DFT results

Ni2Sn3, film, in (0001) orientation,, thickness ≈ 11 Å by hybrid DFT (HSE06) => work function 3.99 eV
MgIrCoAl (space group F-43m), (110) surface plane, 12.6 Å thick film by DFT (PBEsol) => work function 4.41 eV
Sc4AgIn2Ga (space group R-3m), (10-10) surface, 7.0 Å film by hybrid DFT (HSE06) => work function 3.62 eV
Sc6IrCo5 (space group Cmmm), (010) surface plane, 19.7 Å thick film by BEEF-vdW => work function 4.09 eV
RuCoNi (space group C2/m), (100) surface plane, 10.5 Å thick film by DFT (PBEsol) => work function 4.74 eV
Y2Zr2N3 (space group C2/m), (001) surface plane, 11.1 Å thick film by DFT-LDA => work function 3.72 eV
Sr2AlO4 (space group I4/mmm), (001) surface, 6.2 Å film by HISS => work function 5.13 eV
molybdenum digermanide (space group P6_222), (0001) surface plane, 13.5 Å thick film by DFT (r2SCAN) => work function 4.29 eV
YScGa (space group P4/nmm), (100) surface plane, 6.4 Å thick film by hybrid DFT (HSE06) => work function 3.11 eV
SrCd2Ge2 (space group I4/mmm), (100) surface plane, 6.7 Å thick film by HISS => work function 4.01 eV
Pt3Cu2In (space group Cmmm), (010) surface plane, 6.0 Å thick film by DFT (r2SCAN) => work function 4.91 eV
Pt7Cu4 (space group P-1), (010) surface plane, 4.6 Å thick film by DFT (PBEsol) => work function 5.44 eV
Si2Te, neutral point defect Si_{Te} in a sheet, 24-atom supercell by DFT (r2SCAN) (remark: doubtful) => work function 4.20 eV
In2Sb4Se4Te5, Ge substituting for Sb (site 3 of 4) in a sheet, 25% Ge by r²SCAN+SOC => work function 5.24 eV
YAu (space group Cmcm), (100) surface plane, 9.2 Å thick film by DFT (PBEsol) => work function 3.29 eV
Mg5Rh6Bi, (010) film, about 13 Å thick ({110} on the underlying cubic axes), with Zn for the outermost Mg by DFT (PBEsol) => work function 4.74 eV